Formula; Space group; Theory; Result
Ba1 Na1 O6 Re1 Ta1; F-43m, No. 216; DFT-r2SCAN; "ρ_calc 8.11 g cm⁻³; energy of cohesion 6.15 eV atom⁻¹; density of states at the Fermi energy 0.063 per eV per atom"
F7 Fe1 Zr1; P21/c, No. 14; r2SCAN+U+rVV10; "ρ_calc 4.14 g cm⁻³; energy above the lowest-energy combination of other phases 16 meV atom⁻¹"
Ag1 Bi2 Cd2 Na3 O1; Immm, No. 71; DFT-r2SCAN; incompressibility 34 GPa
CrVO4-type titanium(III) phosphate; -; r2SCAN+U; magnetic moment per atom 0.0 μ_B/atom